| Crystal | Symmetry | Case | measured | Method | Remark | Result |
|---|---|---|---|---|---|---|
| YCuOS | R-3m | - | - | hybrid DFT (HSE06) | - | theoretical band gap 2.85 eV |
| Mo2W2Se7S | Cm | -1.5% uniaxial strain along [001] | - | GFN1-xTB (tight binding) | doubtful: it relaxed to a cell whose proportions differ from the given one's by over 8% | E_strain 2.096 meV per atom; uniaxial stress σ (positive in tension) -2.385 GPa |
| Sn4Ge2SeTe5 | P3m1 | - | - | B1WC | - | average volume per atom 28.7 Å³ per atom |
| Co3AsTe4 | I-42m | - | - | HSE12s | - | theoretical band gap 0.00 eV |
| W2Se3Te | No. 156 | -1.5% biaxial strain in the (0001) plane | - | optB88-vdW | - | theoretical minimum direct band gap 1.161 eV |
| Ru-Ir compound Ru5Ir | No. 189 | - | - | DFT (LDA) | - | average volume per atom 13.1 Å³ per atom |
| scandium niobium boride Sc2NbB6 | No. 191 | - | - | PET-OMAD-S (machine-learned potential) | - | bulk elastic modulus 202 GPa |
| gallium sulfide Ga2S3 | No. 44 | +0.5% biaxial strain in the (001) plane | unstrained Ga2S3 (Cc): band gap 2.8 eV | TASK | - | theoretical band gap 2.82 eV |